First-principles data

At the PBEsol level, the (10-10) facet of Sc<sub>4</sub>AgCu<sub>2</sub>Ga (R-3m) (4.0-Å-thick slab) shows a density of states N(E) averaged over approximately E<sub>F</sub> ± 0.2 eV of 1.218 states/eV per atom.

According to PBEsol, the (0 1 0) facet of Y<sub>3</sub>Sn<sub>7</sub> (Cmmm) (13.1-Å-thick slab) has a work function of 4.04 eV.

According to MACE-MPA-0 (machine-learned potential), the (1 0 1) facet of Sc<sub>2</sub>BiO<sub>2</sub> (I4/mmm) (3.5-Å-thick slab) has a surface energy of 0.60 J m-2.

According to r2SCAN, B-site Al (site 2 of 2) in InB<sub>4</sub>Sb<sub>5</sub> (Cm) (1 of 12 replaced) has an a-axis lattice constant of 6.837 angstrom, a lattice constant b of 19.73 angstrom, a unit-cell edge length c of 3.897 angstrom, a mean distance between the dopant and its 4 nearest neighbours of 2.587 angstrom and a volumetric strain based on volume per atom of 3.737 %.

According to DD-RSH-CAM, zinc-blende ZnS (F-43m) has a calculated widest DOS gap near the Fermi level E<sub>F</sub> of 4.150 eV and a calculated ε(lowest unoccupied) − ε(highest occupied) of 4.150 eV. Measurements on it find a band gap of 3.54 eV (β, 300 K).

According to MS1, Ga<sub>2</sub>Al<sub>2</sub>AsSb<sub>3</sub> (Cm) has a density of states N(E) averaged over approximately E<sub>F</sub> ± 0.4 eV of 0.044 states/eV per atom.

At the PET-OMat-S (machine-learned potential) level, Sr<sub>2</sub>CaBN<sub>3</sub> (P4/mmm) shows a bulk modulus B<sub>0</sub> of 69 GPa.

At the LDA level, a neutral Cu interstitial in In3GaP4 (I-42m) (32-atom cell, from the pure elements) (remark: doubtful: it includes the strain energy of another functional's geometry) shows a formation energy E<sub>f</sub> of 1.75 eV.

According to r2SCAN, the (10-10) surface of NiCu (P63/mmc) (8.6 Å film) has a calculated band gap of 0.00 eV.

According to PBEsol, PbSn<sub>2</sub>ZnSe<sub>3</sub>S (P1) has a calculated band gap of 0.55 eV.

At the HSE06 level, CsHgBrI2 (P21/m) shows a calculated band gap of 3.27 eV.

At the LDA level, a sheet of TiSTe (R-3m) (3 ML) shows a density of states N(E) averaged over approximately E<sub>F</sub> ± 0.2 eV of 0.489 states/eV per atom.

At the PET-OMat-S (machine-learned potential) level, V<sub>4</sub>CoNi<sub>4</sub> (I4/mmm) shows a bulk modulus B<sub>0</sub> of 200 GPa.

According to r2SCAN, the (1 0 0) facet of ZrTiCu (P4/nmm) (4.6-Å-thick slab) has a surface energy of 2.10 J m-2.

At the r2SCAN level, the (1 1 0) facet of MgZr<sub>3</sub>Pt<sub>2</sub>PdAl<sub>2</sub> (Amm2) (6.9-Å-thick slab) shows a mean nearest-neighbour (NN) spacing of 2.607 angstrom, a vertical distance between the film's topmost and bottommost nuclei of 6.297 angstrom and a minimum nearest-neighbour distance of 2.462 angstrom.

At the LDA level, Pt<sub>5</sub>Se<sub>7</sub>STe<sub>2</sub> (P-1) (long dopant–dopant distance) shows a density of states N(E) averaged over approximately E<sub>F</sub> ± 0.4 eV of 0.295 states/eV per atom.